Relaxed structures from a DFT study of the P vacancy at the perfect screw dislocation in InP (F-43m)

They can include metastable forms and reference structures, such as a clean host or a free molecule. Learned potentials proposed many of the starting structures, and made any amorphous part.

The defect in the dipole's cell (In288P287, charge -1), relaxed in r2SCAN:
575
Lattice="22.1075 -20.4519 2.0873 21.4886 20.4519 -2.0897 0 0 16.707" pbc="T T T"
In 31.316 10.642 -1.024
P 14.388 9.743 -0.832
P 28.903 9.809 -0.811
In 14.391 7.186 -0.717
In 16.795 10.611 -0.656
P 26.511 6.406 -0.6
P 21.648 9.804 -0.575
In 24.059 10.673 -0.615
P 16.785 13.168 -0.645
In 26.458 14.104 -0.647
P 19.257 6.377 -0.544
In 21.666 7.246 -0.519
P 24.047 13.233 -0.548
In 19.192 14.032 -0.53
In 19.293 3.824 -0.374
P 19.167 16.586 -0.379
In 21.568 17.463 -0.34
In 17.116 0.408 -0.041
In 24.205 0.447 -0.035
In 42.34 0.416 0.001
P 21.476 20.009 -0.046
P 28.926 -0.416 0.054
In 6.014 0.495 0.103
In 31.271 0.544 0.346
P 26.752 -3.81 0.418
In 14.699 -3.072 0.412
P 5.916 3.034 0.412
In 37.396 3.755 0.45
In 29.17 -2.93 0.507
P 12.347 -4.044 0.738
P 35 2.851 0.664
In 8.326 3.845 0.676
P 31.629 -7.215 0.849
In 12.281 -6.563 0.818
P 8.329 6.411 0.779
In 32.547 7.265 0.938
P 10.749 9.773 1.007
P 32.546 9.823 1.041
In 10.747 7.211 1.126
P 9.833 -7.249 1.181
In 34.025 -6.341 1.185
P 33.988 -3.756 1.236
In 13.171 10.595 1.226
In 30.136 3.981 1.331
P 30.114 6.516 1.263
In 27.698 10.691 1.304
P 13.241 2.89 1.379
P 15.62 6.344 1.409
P 18.015 9.768 1.449
P 27.695 13.257 1.402
In 15.57 14.011 1.438
P 11.161 -0.61 1.525
In 18.03 7.209 1.526
In 25.296 7.271 1.488
P 25.283 9.832 1.459
In 20.425 10.635 1.513
P 4.938 -3.788 1.635
In 36.418 -3.012 1.585
In 7.336 -2.878 1.56
In 15.638 3.785 1.585
P 22.885 6.403 1.577
P 20.407 13.192 1.558
In 22.816 14.061 1.558
P 20.51 2.969 1.748
P 27.757 3.019 1.672
In 22.914 3.847 1.74
P 22.778 16.615 1.732
P 36.26 -0.462 1.917
In 13.474 0.384 2.009
P 18.215 -0.46 2.12
P 25.35 -0.417 2.118
In 20.609 0.425 2.075
In 38.691 0.392 2.056
In 2.368 0.45 2.074
In 27.724 0.461 2.086
P 7.234 -0.357 2.167
P 20.808 -17.487 2.401
In 23.205 -16.603 2.409
P 23.1 -3.838 2.395
In 18.283 -3.01 2.387
P 15.883 -3.885 2.528
In 25.505 -2.958 2.45
P 38.656 2.93 2.495
In 4.714 3.871 2.518
P 23.182 -14.047 2.563
In 18.327 -13.258 2.604
In 25.588 -13.179 2.641
In 20.734 -9.824 2.612
P 20.724 -7.265 2.559
In 23.132 -6.392 2.565
P 15.918 -14.128 2.715
P 18.325 -10.696 2.668
P 25.588 -10.618 2.669
P 28.001 -7.184 2.717
In 15.891 -6.44 2.666
P 30.451 -3.755 2.703
In 11.038 -3.016 2.698
In 27.997 -9.743 2.809
P 9.556 3.119 2.836
In 33.79 3.806 2.831
In 13.484 -9.842 2.891
P 13.486 -7.288 2.925
In 30.423 -6.329 2.895
P 33.784 6.373 2.963
In 9.483 0.584 3.087
In 31.274 0.644 3.19
In 31.329 10.689 3.165
P 35.277 -7.303 3.254
In 8.624 -6.33 3.313
P 11.987 6.34 3.264
In 32.852 -3.028 3.424
P 31.354 3.182 3.422
In 11.992 3.771 3.39
In 28.894 7.33 3.376
P 14.381 9.758 3.362
P 28.902 9.881 3.391
P 8.662 -3.755 3.512
In 14.397 7.198 3.467
In 16.794 10.61 3.524
P 16.78 13.167 3.544
In 26.458 14.087 3.527
P 19.251 6.36 3.636
P 26.498 6.445 3.588
P 21.647 9.793 3.602
In 24.059 10.661 3.562
P 24.046 13.22 3.626
P 37.669 -3.885 3.651
P 16.868 2.927 3.727
In 26.522 3.889 3.726
In 21.662 7.234 3.66
In 19.187 14.036 3.653
In 3.693 -2.957 3.771
In 40.067 -3.014 3.813
In 19.28 3.803 3.812
P 19.152 16.591 3.817
In 21.554 17.468 3.848
P 24.125 3.007 3.856
P 39.988 -0.464 4.09
P 3.525 -0.422 4.154
P 21.811 -0.441 4.186
P 29.062 -0.33 4.191
In 5.899 0.45 4.242
In 16.922 0.39 4.153
In 35.306 0.396 4.16
In 42.379 0.417 4.152
In 24.183 0.464 4.178
P 21.449 20.015 4.157
P 14.479 -0.478 4.258
P 24.422 -17.456 4.479
In 19.572 -16.648 4.51
P 19.493 -3.87 4.484
In 21.891 -2.99 4.461
In 19.516 -6.424 4.643
P 26.743 -3.786 4.582
In 14.639 -3.025 4.592
P 33.006 -0.625 4.608
P 5.94 3.011 4.591
In 37.45 3.785 4.638
P 19.552 -14.088 4.677
P 26.799 -14.026 4.736
In 21.959 -13.213 4.657
P 21.953 -10.653 4.703
In 24.364 -9.781 4.743
P 17.113 -7.296 4.738
P 24.356 -7.221 4.673
In 29.146 -2.878 4.667
In 14.715 -13.27 4.837
In 17.119 -9.852 4.77
In 26.768 -6.347 4.77
P 35.055 2.896 4.818
In 29.208 -13.176 4.921
P 14.714 -10.715 4.931
P 29.205 -10.622 4.914
P 12.196 -3.765 4.891
In 8.324 3.955 4.896
P 31.631 -7.259 5.021
In 12.23 -6.358 4.991
P 8.314 6.486 4.969
In 31.628 -9.816 5.142
In 32.557 7.235 5.097
P 10.75 9.775 5.185
P 32.548 9.799 5.206
In 10.754 7.218 5.299
P 9.83 -7.197 5.37
In 34.081 -6.569 5.362
P 34.14 -4.049 5.399
P 30.117 6.503 5.446
In 13.169 10.588 5.444
In 30.095 3.966 5.509
In 27.682 10.697 5.513
P 13.221 2.83 5.592
P 15.61 6.321 5.589
P 18.014 9.759 5.625
P 25.274 9.83 5.648
P 27.675 13.254 5.598
In 15.566 13.991 5.637
In 7.359 -2.925 5.711
In 18.021 7.199 5.703
In 25.287 7.271 5.689
In 20.425 10.632 5.688
P 20.415 13.191 5.732
In 22.824 14.065 5.732
P 4.948 -3.809 5.806
In 36.49 -3.08 5.773
P 27.725 3.052 5.844
In 15.622 3.756 5.774
P 22.88 6.402 5.764
P 20.517 2.967 5.931
In 22.92 3.847 5.936
P 22.796 16.621 5.901
In 9.459 0.547 6.042
P 36.56 -0.534 6.143
P 18.229 -0.469 6.23
In 20.622 0.422 6.247
In 27.755 0.508 6.201
P 7.117 -0.418 6.296
P 25.395 -0.41 6.293
In 2.356 0.446 6.29
In 38.897 0.396 6.258
In 13.365 0.35 6.442
P 20.799 -17.49 6.573
In 23.197 -16.611 6.581
P 23.1 -3.832 6.577
In 18.276 -3.016 6.551
In 25.503 -2.959 6.628
P 23.177 -14.055 6.737
P 20.725 -7.26 6.741
In 23.132 -6.388 6.745
P 15.878 -3.9 6.662
P 38.679 2.924 6.682
In 4.706 3.865 6.669
In 18.337 -13.245 6.785
In 25.584 -13.184 6.819
P 25.575 -10.627 6.844
In 20.736 -9.818 6.793
In 15.892 -6.456 6.826
P 30.389 -3.823 6.827
P 33.033 -0.67 6.844
P 15.93 -14.108 6.904
P 18.328 -10.686 6.853
P 27.977 -7.218 6.885
In 13.482 -9.853 7.024
In 27.989 -9.776 6.982
P 13.478 -7.295 7.019
P 9.544 2.983 6.966
In 33.822 3.78 6.996
In 30.396 -6.386 7.057
In 11.041 -3.123 7.133
P 33.772 6.349 7.136
In 31.319 10.648 7.34
In 32.826 -3.2 7.377
P 11.97 6.339 7.44
P 35.266 -7.315 7.517
In 8.601 -6.346 7.512
In 11.942 3.775 7.544
P 11.157 -0.608 7.615
In 31.041 0.649 7.591
P 31.36 3.118 7.555
In 14.391 7.175 7.648
In 28.907 7.281 7.584
P 14.389 9.731 7.551
P 28.899 9.838 7.577
P 8.61 -3.788 7.729
In 16.798 10.598 7.706
In 24.057 10.675 7.747
P 16.791 13.152 7.729
In 26.457 14.106 7.717
P 19.255 6.379 7.814
P 26.501 6.427 7.779
In 21.663 7.249 7.842
P 21.647 9.806 7.782
P 24.046 13.234 7.809
In 19.194 14.025 7.829
P 37.647 -3.911 7.889
In 3.711 -2.944 7.94
P 16.895 2.938 7.908
In 40.04 -3.021 8.018
P 24.141 2.994 8.047
In 19.293 3.827 7.987
In 26.541 3.872 7.956
P 19.17 16.577 7.99
In 21.567 17.459 8.019
In 35.218 0.357 8.153
P 3.612 -0.404 8.335
In 17.114 0.411 8.323
P 21.479 20.004 8.327
P 14.781 -0.528 8.408
P 39.967 -0.481 8.372
P 21.846 -0.423 8.378
P 28.953 -0.443 8.374
In 42.35 0.408 8.376
In 24.267 0.452 8.405
In 6.013 0.493 8.458
In 21.894 -2.976 8.646
P 24.41 -17.456 8.658
In 19.584 -16.639 8.696
P 19.488 -3.857 8.661
In 21.961 -13.215 8.833
P 24.345 -7.234 8.849
In 19.51 -6.415 8.823
P 26.717 -3.813 8.75
In 14.701 -3.07 8.769
P 5.915 3.032 8.767
In 37.396 3.741 8.815
P 19.555 -14.085 8.856
P 26.798 -14.031 8.913
P 21.95 -10.658 8.881
In 24.358 -9.791 8.922
P 17.1 -7.285 8.919
In 26.755 -6.37 8.946
In 29.146 -3.015 8.866
In 14.7 -13.256 9.021
In 17.105 -9.847 8.952
P 34.992 2.827 9.006
In 8.325 3.844 9.03
In 29.202 -13.162 9.13
P 14.688 -10.689 9.108
P 29.203 -10.612 9.102
P 12.348 -4.042 9.094
P 8.328 6.41 9.134
P 31.615 -7.252 9.194
In 12.283 -6.56 9.175
In 31.633 -9.808 9.32
In 32.558 7.218 9.287
P 10.744 9.776 9.365
P 32.548 9.785 9.385
P 9.835 -7.244 9.539
In 34.011 -6.385 9.545
In 10.745 7.215 9.481
P 33.942 -3.818 9.607
P 30.15 6.399 9.623
In 13.159 10.618 9.594
P 13.237 2.892 9.735
In 27.694 10.695 9.691
In 30.197 3.836 9.82
P 15.617 6.344 9.773
P 18.014 9.766 9.812
P 25.279 9.836 9.824
P 27.694 13.26 9.769
In 15.558 14.022 9.795
In 36.371 -3.026 9.944
In 7.337 -2.876 9.917
P 11.156 -0.609 9.878
In 15.634 3.786 9.942
P 22.88 6.405 9.938
In 18.027 7.209 9.885
In 25.289 7.277 9.87
In 20.423 10.635 9.871
P 20.409 13.191 9.917
In 22.815 14.062 9.916
P 4.939 -3.786 9.993
P 27.781 3.005 10.041
P 20.512 2.967 10.106
In 22.915 3.849 10.111
P 22.782 16.615 10.088
P 36.186 -0.504 10.36
In 2.369 0.449 10.434
In 13.467 0.386 10.364
In 20.62 0.423 10.442
In 38.617 0.362 10.446
P 18.223 -0.461 10.478
P 7.236 -0.355 10.523
P 25.56 -0.391 10.507
In 28.01 0.489 10.574
In 18.288 -3.012 10.744
P 20.794 -17.495 10.761
In 23.193 -16.613 10.765
P 23.125 -3.824 10.752
In 25.536 -2.944 10.823
P 23.169 -14.059 10.917
P 20.73 -7.261 10.913
In 23.139 -6.383 10.923
P 15.887 -3.89 10.882
P 38.624 2.915 10.873
In 4.713 3.872 10.873
In 18.321 -13.263 10.964
In 25.575 -13.197 10.995
P 18.323 -10.7 11.024
P 25.564 -10.642 11.022
In 20.731 -9.823 10.969
In 15.891 -6.446 11.02
P 30.331 -3.874 11.008
P 15.911 -14.14 11.07
P 27.953 -7.236 11.064
In 11.036 -3.016 11.053
In 13.482 -9.858 11.243
In 27.971 -9.78 11.163
In 30.371 -6.4 11.234
P 9.556 3.123 11.191
P 13.486 -7.301 11.277
In 33.717 3.745 11.266
P 33.771 6.326 11.316
In 9.485 0.588 11.443
In 31.329 10.663 11.512
P 35.258 -7.28 11.634
In 32.631 -2.752 11.589
P 11.985 6.35 11.622
In 8.623 -6.331 11.672
P 31.43 2.674 11.721
In 11.991 3.779 11.745
In 28.937 7.248 11.742
P 14.375 9.775 11.723
P 28.915 9.818 11.743
In 14.392 7.213 11.825
P 8.661 -3.756 11.868
P 26.514 6.422 11.942
In 16.79 10.622 11.881
In 24.053 10.665 11.922
P 16.774 13.178 11.899
In 26.454 14.094 11.885
P 37.641 -3.881 12.012
P 19.246 6.36 11.991
In 21.655 7.236 12.017
P 21.644 9.794 11.958
P 24.045 13.223 11.983
In 19.182 14.04 12.006
In 3.694 -2.953 12.127
P 16.863 2.923 12.079
In 26.545 3.863 12.114
In 40.038 -3.017 12.168
P 24.14 2.992 12.207
In 19.274 3.803 12.163
P 19.149 16.594 12.163
In 21.55 17.47 12.198
P 39.957 -0.469 12.458
P 3.53 -0.418 12.511
P 21.862 -0.439 12.528
In 16.912 0.386 12.5
In 24.259 0.443 12.525
In 42.35 0.413 12.512
P 21.449 20.017 12.503
P 14.47 -0.484 12.609
In 32.139 -0.075 12.621
In 5.903 0.454 12.598
In 34.915 0.515 12.561
P 29.38 -0.369 12.654
P 24.42 -17.457 12.833
P 19.506 -3.869 12.838
In 21.908 -2.987 12.819
In 19.543 -16.662 12.87
P 26.749 -3.798 12.949
In 14.635 -3.03 12.944
P 5.944 3.016 12.946
P 19.544 -14.097 13.034
In 21.95 -13.219 13.011
P 24.353 -7.226 13.03
In 19.519 -6.425 12.998
In 29.164 -2.914 13.034
In 37.435 3.83 13.022
P 26.801 -14.026 13.089
P 21.948 -10.658 13.059
In 17.111 -9.858 13.126
In 24.357 -9.786 13.098
P 17.114 -7.3 13.092
In 26.767 -6.355 13.126
In 14.699 -13.294 13.2
P 12.193 -3.774 13.243
In 29.21 -13.17 13.276
P 14.707 -10.732 13.284
P 29.21 -10.617 13.266
In 12.227 -6.37 13.343
P 35.049 3.032 13.286
In 8.327 3.964 13.252
P 8.319 6.496 13.325
P 31.626 -7.234 13.369
In 32.539 7.202 13.448
In 31.632 -9.786 13.497
P 10.749 9.801 13.541
P 34.032 -3.853 13.637
P 32.541 9.773 13.555
P 9.829 -7.219 13.718
In 34.043 -6.383 13.684
In 10.756 7.24 13.655
In 30.224 3.693 13.81
P 30.154 6.307 13.769
In 13.158 10.655 13.783
In 27.688 10.683 13.846
P 13.22 2.829 13.944
P 15.61 6.321 13.938
P 27.677 13.243 13.942
In 25.291 7.262 14.032
P 18.013 9.762 13.977
P 25.276 9.823 13.995
In 20.422 10.635 14.042
In 15.551 14.037 13.977
In 36.402 -3.006 14.091
In 7.36 -2.923 14.066
In 15.62 3.756 14.125
P 22.88 6.399 14.109
In 18.019 7.202 14.056
P 20.413 13.194 14.084
In 22.821 14.068 14.086
P 4.948 -3.803 14.162
P 27.77 2.985 14.185
P 20.512 2.965 14.274
In 22.917 3.842 14.273
P 22.795 16.625 14.251
P 36.404 -0.463 14.438
In 9.462 0.55 14.396
P 18.222 -0.474 14.568
P 25.466 -0.411 14.637
In 20.615 0.417 14.564
In 27.893 0.439 14.561
In 38.769 0.392 14.584
In 2.355 0.452 14.641
P 7.12 -0.416 14.65
In 13.363 0.349 14.794
P 20.79 -17.492 14.926
In 23.19 -16.612 14.932
P 23.117 -3.829 14.938
In 18.273 -3.02 14.899
P 15.875 -3.905 15.012
In 25.525 -2.951 14.995
P 38.677 2.929 15.038
In 4.709 3.874 15.021
P 23.178 -14.055 15.089
In 18.346 -13.224 15.142
In 20.743 -9.808 15.149
P 20.732 -7.252 15.098
In 23.14 -6.384 15.103
In 25.585 -13.181 15.171
P 18.336 -10.668 15.209
P 25.58 -10.624 15.196
P 27.989 -7.21 15.241
In 15.887 -6.461 15.178
P 30.415 -3.802 15.205
P 15.944 -14.067 15.268
In 27.995 -9.766 15.332
P 9.547 2.986 15.319
In 13.473 -9.867 15.376
P 13.473 -7.306 15.371
In 30.407 -6.35 15.411
P 32.834 -0.469 15.406
In 33.726 3.831 15.435
In 11.04 -3.125 15.485
P 33.758 6.396 15.519
In 32.833 -2.98 15.699
P 35.243 -7.236 15.831
P 11.972 6.344 15.79
In 8.601 -6.354 15.859
In 11.945 3.778 15.896
In 28.924 7.242 15.851
P 11.157 -0.61 15.969
P 31.34 2.978 16.002
P 8.61 -3.794 16.08
P 37.629 -3.861 16.195
In 3.709 -2.939 16.292
P 16.895 2.936 16.257
In 26.552 3.844 16.269
In 40.032 -3.011 16.353
P 24.135 2.995 16.379
In 35.037 0.36 16.481
P 39.951 -0.465 16.67
P 3.613 -0.4 16.684
P 21.8 -0.432 16.701
P 14.782 -0.53 16.756
P 24.413 -17.45 17.007
P 19.479 -3.859 17.012
In 21.883 -2.981 16.989
In 19.579 -16.64 17.05
P 19.562 -14.083 17.208
In 21.965 -13.213 17.187
P 21.959 -10.655 17.234
P 24.358 -7.23 17.206
In 19.506 -6.416 17.175
P 26.804 -14.021 17.265
In 17.104 -9.841 17.306
In 24.367 -9.786 17.275
P 17.097 -7.281 17.273
In 26.769 -6.361 17.3
In 14.692 -13.243 17.38
In 29.207 -13.147 17.485
P 14.687 -10.676 17.465
P 29.213 -10.594 17.456
In 31.639 -9.779 17.68
